DFT results

Calculations on VPd3Au2 (Cmmm, no. 65) with PBEsol+SOC (remark: not the ground state) yield a magnetization M of 0.26 μ_B/atom.